Formula & Space group & Case & Theory & Remark & Result \\
\hline
tetragonal Al$_{2}$WZr$_{2}$ & P4/mbm, no. 127 & - & DFT (PBEsol) & - & volume 18 Å3/atom \\
WFe5 & P-62m & - & DFT (PBEsol) & doubtful & density of electronic states g(E) within roughly 0.2 eV on either side of the Fermi level 1.171 states/eV per atom \\
monoclinic Ti$_{3}$Se$_{4}$ & C2/m, no. 12 & at 2 gigapascals & DFT (PBEsol) & - & maximum first-shell bond length around titanium 2.687 Å; (V − V$_{0}$)/V$_{0}$ -2.271 % \\
orthorhombic Al$_{4}$NiPt$_{4}$Ru & Amm2, no. 38 & - & HSE06 hybrid DFT & - & calculated band-gap energy 0.0 eV \\
orthorhombic NiGe & Pnma, no. 62 & sheared by +3.6% between the [100] and [001] axes & r2SCAN meta-GGA & - & avg. NN distance r$_{NN}$ 2.325 Å; shortest center-to-vertex distance in the Ni coordination polyhedron 2.298 Å; maximum first-shell bond length around nickel 2.843 Å \\
FeCo3Pd & P-1 & +1% uniaxial strain along [010] & r2SCAN meta-GGA & - & net magnetization 1.7 μ_B/atom \\
Li7TaO6 & R3 & +1% biaxial strain in the (10-10) plane, other dimensions held & GW (G₀W₀@r2SCAN) & - & calculated smallest direct gap 7.236 eV \\
Zn$_2$HfSnO$_6$ & R3 & - & TASK & - & calculated smallest direct gap 3.966 eV \\